{"compound": "CdInGaSe4 (cadmium indium gallium selenide)", "space_group": "I-4, #82", "system": "Zn on the Ga site, site fraction 1/5", "method": "PBE", "lattice constant a [Å]": 5.851, "lattice constant c [Å]": 11.56, "mean distance from the doped site to its 4 nearest neighbours [Å]": 2.483, "change in volume per atom [%]": -0.432}
{"compound": "In6N5P", "space_group": "P3m1, #156", "method": "PBE+D2", "remark": "doubtful: it includes the strain energy of another functional's geometry", "formation energy [eV per atom]": 0.06}